First-principles data

the reaction Mo(cyclo[CCHCHCHCHCH])(C6H6)* → Mo(C6H6)* + cyclo[CCHCHCHCHCH]* on Mo(321) was studied in RPBE//rev-vdW-DF2 (remark: the barrier may be too low, as DFT didn't follow the whole path; the barrier may be far too high, as the path may not begin at the reactant's lowest pose), where its intrinsic activation energy of the surface step, from the adsorbed reactant equals 0.57 eV. Within HSE06, the zinc–aluminum complex (Zn_Ga–Al_Ga) in IGZO (InGaZnO4) in P2/m (Ga and Zn ordered in rows, charge 0, spin 1/2, about Cs symmetry, nucleus: In with 6 O at 2.15 to 2.27 Å, 3.12 Å from the atom with the most spin) (remark: the isotropic part lacks core polarization) is found to have a principal ¹¹⁵In hyperfine coupling constant of smallest magnitude of -12.4 MHz, a principal ¹¹⁵In hyperfine coupling constant of intermediate magnitude of -12.7 MHz and a principal ¹¹⁵In hyperfine coupling constant of largest magnitude of -14.4 MHz. CH3NH2(ads) → CH3(ads) + NH2(ads) on C49-TiSi2(021) (Si termination, a < c < b) was studied in r²SCAN+rVV10//rev-vdW-DF2 (remark: not checked against measurements), where its ΔE_rxn (species adsorbed separately) equals -1.88 eV. 5-atom Ni cluster supported on α-cristobalite SiO2(101) with a single-silanol density of 4.9 nm⁻² (putative global minimum, unreacted with the surface) was studied in rev-vdW-DF2 (remark: the same calculation in r2SCAN+rVV10 missed its lab check; may include a change of the surface itself; rests on an intact structure that is metastable against reacting with the surface; the program warned about an electronic state; a cluster changed between flat and heaped in this method), where its average energy per atom needed to remove all atoms of the cluster from the surface to vacuum as free atoms equals 2.72 eV. the gas-phase reaction Pt(MeCp)Me3 + NH3 → PtMe3(NH2) + MeCpH was studied in transition-state theory on ωB97M(2)//PBE0-D3(BJ) (remark: not checked against measurements; the saddle lies below the separated products; the barrier from the reactants' complex may be much higher), where its log10 of the rate per molecule in s⁻¹ at a co-reactant partial pressure of 100 Pa and 200 °C equals -12.4, its log10 of the rate per molecule in s⁻¹ at a co-reactant partial pressure of 100 Pa and 300 °C equals -9.9 and its log10 of the rate per molecule in s⁻¹ at a co-reactant partial pressure of 100 Pa and 400 °C equals -8.2. Within r²SCAN+rVV10//rev-vdW-DF2, the (301) surface of CuAl2 in I4/mcm (outer planes as cut: Al/Al/Cu/Al at depths of 0.0/0.1/0.5/0.9 Å, axes: 6.0 × 6.0 × 4.9 Å) (remark: not checked against measurements; in this method the crystal is unstable against its neighbouring phases) is found to have a surface energy γ (at mid-range chemical potentials) of 1.51 J/m2. A hafnium dopant on an indium site in In3AlAs4 in P-43m (chemically ordered alloy) was studied in r²SCAN+rVV10, where its QTAIM charge of the Hf atom with the defect in the +1 charge state equals 1.86 e. Within PBEsol on r²SCAN geometries, an extra Li atom in amorphous Ru50Ta50 (relaxed from the largest voids, mean over sites) (remark: not checked against measurements; a learned potential made the glass; some hops end in hardly any well) is found to have a solution energy at the saddle point of the lowest-barrier hop, relative to bulk Li of 1.77 eV. wurtzite AlN co-doped with Mg (16.7% of cation sites) and Ge (16.7% of cation sites) (stress-free, Al32Mg8Ge8N48 SQS supercell, one configuration) was studied in r2SCAN, where its static dielectric constant perpendicular to c at fixed strain equals 8.28 and its ε∥(0) for E ∥ c at fixed strain equals 9.49. Within r²SCAN ΔSCF on HSE06 geometries, a Si atom (bonded to 3 O at 1.62 to 1.63 Å and 1 C at 1.88 Å; 1.1 Å into the amorphous SiO2 from the interface at the C face (000-1) of 4H-SiC) in a stack of nitrided SiO2/4H-SiC (polar faces) (remark: atoms' shifts narrowly missed their lab check; one small model of the interface; the frozen core made Si's shifts 12% too large in test molecules; includes this model's interface dipole) is found to have an EB − ⟨EB⟩ for Si 2p (average taken inside the 4H-SiC) of 2.05 eV. Within HSE06 on r²SCAN+rVV10 geometries, vacancy-compensated Mn-doped Pca2₁ ZrO2, Mn on 3.12% of cation sites and vacancies on 1.56% of O sites (stress-free, one SQS (Zr31MnO63), homogeneous switching, polar layers become spacers and spacers become polar) (remark: not checked against measurements) is found to have a switching barrier Eb of 39.8 meV per formula unit. Within B3LYP-D4/C-PCM, the transition state in the aqueous oxidation of the Ge-H bond of GeH2(SiH3)-H (a cluster model of SiGe) by peracetic acid (3 further explicit waters, etchant at 1 mol/L, one-step oxidation; at this point: Ge-O forms, H-O forms, Ge-H breaks and O-O breaks) is found to have a Ge–H(leaving group) distance of 1.637 angstrom, an imaginary-mode frequency νi (magnitude) of 790 cm-1, a length of the partially formed Ge-O bond of 2.976 angstrom and an angle between the forming bond and the leaving-group bond of 10 deg. gaseous BMe2(OH) (name: hydroxydimethylborane) was studied in CCSD(T)//ωB97X-D3(BJ) (remark: not checked against measurements), where its IE_v equals 11.02 eV and its adiabatic IE equals 10.06 eV. An In atom (bonded to 5 O; 3.18 Å from the defect) at interstitial H (charge -1; as H on metal; nearest metals Zn at 1.7 Å, Zn at 1.8 Å, In at 2.4 Å, In at 3.2 Å and Ga at 3.2 Å) in amorphous In-Ga-Zn oxide (In:Ga:Zn = 4:2:3) was studied in r2SCAN (remark: not checked against measurements; a learned potential made the glass; usually not the lowest form at this charge; includes a lasting rearrangement of the glass; without the cell's charged background, about 0.2 eV higher per unit of positive charge; with the core hole its sign may differ), where its initial-state contribution to the In 1s binding energy shift from the average over In atoms in the defect-free film equals -0.03 eV and its ΔEB(In 1s, initial state) with respect to the same site in the defect-free cell equals -0.22 eV. Within r²SCAN+rVV10, SrHfO3 perovskite ((001) film, biaxial ε∥ = +2%, SG Pnma, pc axes a ≤ b) (remark: not checked against measurements) is found to have a unit-cell dimension a of 4.157 angstrom, a b-axis length of 4.157 angstrom, a lattice parameter c of 4.026 angstrom, a volume per f.u. of 69.56 Å³ and a mean angle subtended at a shared anion by adjacent octahedral cations of 158.6 deg. Within LAK on r²SCAN geometries, an O atom (bonded to 1 In and 2 Ga; 3.57 Å from the defect) at interstitial H (charge +1; as a hydroxyl; nearest metals Zn at 2.4 Å, In at 2.5 Å, In at 2.8 Å, Ga at 2.9 Å and Zn at 2.9 Å) in amorphous InGaZnO_x (In/Ga/Zn molar ratio 1/3/2) (remark: such values missed their lab check; a learned potential made the glass; the sign means little, as η is near 1) is found to have a ¹⁷O QCC (C_Q) of -3.78 MHz. the surface reaction WCl6(ads) + B(ads) → WCl5(ads) + BCl(ads) on W(110) was studied in r²SCAN+rVV10//rev-vdW-DF2 (remark: the same calculation in rev-vdW-DF2 missed its lab check; only an estimate, as no saddle converged; further bonds break past the saddle), where its activation energy relative to the separately adsorbed reactants equals 0.71 eV. Within r²SCAN on r²SCAN+rVV10 geometries, a surface Si atom (bonded to 4 Ni, and to C of the adsorbate; 0.2 Å above the adsorbate-free surface's top heavy atom) beside reacted CF2 (split into CF (on Ni and Si) and F (on Si)) on clean (010)-oriented NiSi surface (Pnma convention, b shorter than a and c) (0.89 nm⁻² coverage) (remark: the thin slab distorts; the surface is metastable, as it has a lower form; other products may be lower) is found to have an atoms-in-molecules (AIM) charge on Si in the ground state of 1.07 e and a net Bader charge of the core-ionized silicon atom, core-hole charge included of 0.24 e. one Mo atom incorporated in the a-SiC:H network with 42% H (q = +2 e, Fermi level in mid-gap, arithmetic mean over the global-minimum sites of the cells) was studied in r²SCAN+rVV10 on r²SCAN geometries (remark: not checked against measurements; the glass is a bond-switching model), where its formation energy in the Mo-rich limit (bulk Mo reference) equals 4.84 eV and its solution energy relative to a free Mo atom equals -1.15 eV. Within r2SCAN, Zn_Si at the Σ11 (113)[1-10] symmetric tilt grain boundary in CaF2-type CoSi2 (substitutional at the most compressed Si site, one solute per 0.94 nm²) (remark: not checked against measurements) is found to have a segregation energy E_seg (zero: solute substituting in bulk CoSi2, negative: bound) of -0.72 eV. Within PBE0-D3(BJ)//ωB97X-D3(BJ), the gas-phase dissociative ionization e⁻ + AlMe2(tBu) → AlMe(tBu)⁺ + CH3 + 2 e⁻ (remark: not checked against measurements) is found to have a thermochemical onset at 0 K of 9.39 eV. Nb5Ge3B in P63/mcm (r2SCAN structure) was studied in r²SCAN + spin-orbit coupling + Boltzmann transport with a constant relaxation time (remark: the same calculation in r2SCAN missed its lab check on Hall coefficients for a constant mean free path; a component's sign depends on the scattering that is assumed), where its ordinary Hall coefficient for B ∥ a and ωcτ ≪ 1 at 295 K (RH < 0 for electrons) equals -5.66 ×10⁻¹⁰ m³/C, its ordinary part of the weak-field Hall coefficient at 295 K for H//c (RH < 0 if electron-like) equals -0.710 ×10⁻¹⁰ m³/C and its directional mean of the ordinary Hall coefficient for ωcτ ≪ 1 at 295 K (RH < 0 for electrons) equals -4.01 ×10⁻¹⁰ m³/C. Within ωB97M-V//r²SCAN+rVV10, EtSH adsorbed on hydroxylated wurtzite ZnO(10-10), with 3.0 terminal OH, 3.0 bridging OH and 3.0 H2O per nm² (coverage 0.75 per nm², reacted: split into C2H5S (on Zn) and OH2 (with OH from the surface, unbound), 1 S-H bond opened) (remark: not checked against measurements; other products may be lower) is found to have a ΔE_ads, reactive, from the gas phase (exothermic < 0) of -0.84 eV. Within rev-vdW-DF2, the band of the Si-N stretch of NH2 bonded to Si (mixed with the motion of the slab's own bonds; bend of NH bonded to two Si; one mode per cell) at the reacting site after the step N-HfCl3* + NH3 → N-HfCl2(NH2)* + HCl (earlier: HfCl4 binds at N-H and loses Cl as HCl) on β-Si3N4(0001) (NH2: 6.0 nm⁻², NH: 6.0 nm⁻²) (1.5 nm² surface cell) (remark: the product may have lower forms) is found to have a d_avg of the bonds involved in the stretching mode of 1.751 angstrom.